## strontium palladium iron germanide SrPdFeGe₂ (F222)
DFT-PBEsol results
net spin moment: 0.37 Bohr magnetons per atom